DFT results

## an O vacancy holding one H in amorphous InGaZnO4 of low density (5.24 g/cm³), charge -1, with H bonded to Ga at 1.62 Å, In at 2.31 Å, and 2.78 Å from the nearest O
DFT-r2SCAN results
remark: a learned potential made the glass; this method's wavenumbers just missed their lab check
highest hydrogen mode frequency, harmonic: 1646 cm-1
QTAIM charge of H: -0.48 e